Computed values

Compound & Symmetry & System & Theory & Remark & Result \\
\hline
triclinic La4BiSbAsTe & P-1, no. 2 & - & PET-OMat-S (machine-learned potential) & - & Voigt–Reuss–Hill shear modulus 28.58 GPa; Hill-averaged Young's modulus 72.84 GPa; highest Γ-point phonon frequency of the simulation cell 143.9 1/cm; energy of mixing ΔE_mix (reference states: La4BiAs2Te and La4BiSb2Te, both in space group P-1) -4.360 meV atom⁻¹; Poisson's ratio (Voigt–Reuss–Hill average) 0.274; polycrystalline longitudinal sound velocity 3.712 km/s \\
tetragonal SnGeSi4N8 & I-4, no. 82 & neutral Ge antisite on the Si site, 28-atom supercell, elemental reference states & HSE06 hybrid DFT & - & energy of formation 2.53 eV \\
monoclinic PdAuBi4(0 1 0) surface & P21/c, no. 14 & 6.8 Å thick & r2SCAN meta-GGA & - & surface energy γ 0.49 J/m^2 \\
orthorhombic RbUCuS3 & Cmcm, no. 63 & substitutional Cl on the S site (5-fold site), 1/18 substitution & PBEsol+SOC & - & DOS within ~0.4 eV of EF 0.862 states/eV per atom; net magnetic moment of the simulation cell (spin only) 10.82 μ_B; maximum local spin moment 1.828 μ_B; maximum absolute site-resolved orbital moment m_orb 2.595 μ_B \\
Zr5Ag & P4/mmm & (101) surface, 12.2 Å film & HISS & - & E_vac − EF 3.40 eV \\
monoclinic In8PAs6Sb & Cm, no. 8 & neutral As-site vacancy (site 2 of 6), 32-atom supercell, elemental reference states & r2SCAN+D4 & doubtful: it includes the strain energy of another functional's geometry & energy of formation 2.76 eV \\
tetragonal YAu2 & I4/mmm, no. 139 & substitutional In on the Au site, 1/18 substitution & DFT (PBEsol) & - & substitutional energy 0.82 eV \\
rhombohedral AcGaF6 & R-3m, no. 166 & - & GAM & doubtful & direction-averaged hole mass mh (harmonic mean) 2.765 m_e \\